{"formula": "NbSiBr6Cl2", "sg": "C2/m", "xc": "r2SCAN+rVV10", "mass per unit volume [g/cm3]": 3.30, "ΔE vs. competing phases [meV atom⁻¹]": 42, "cohesive energy per atom [eV atom⁻¹]": 3.39}
{"formula": "yttrium scandium silicide YScSi3", "sg": "Pmmn, no. 59", "xc": "r2SCAN meta-GGA", "mass per unit volume [g/cm3]": 3.72, "ΔE vs. competing phases [meV atom⁻¹]": 83, "cohesive energy per atom [eV atom⁻¹]": 5.08, "density of states at the Fermi energy [per eV per atom]": 0.50}
{"formula": "Re2P", "sg": "Pnma", "expt.": "density = 16.387 g/cm³ (X-ray)", "xc": "r2SCAN meta-GGA", "mass per unit volume [g/cm3]": 16.37, "cohesive energy per atom [eV atom⁻¹]": 6.46, "density of states at the Fermi energy [per eV per atom]": 0.421}
{"formula": "vanadium rhenium fluoride VReF6", "sg": "P4/m, no. 83", "xc": "r2SCAN+U", "mass per unit volume [g/cm3]": 4.77}